Simulation summary

trigonal Ge$_{18}$SnC$_5$ (space group P31m, no. 157) / DFT (PBEsol) (remark: doubtful: the cell and its end members may not have kept one structure) / E$_{mix}$ (ref. Ge$_3$Sn and Ge$_3$C, both P3m1) 24.3 meV/atom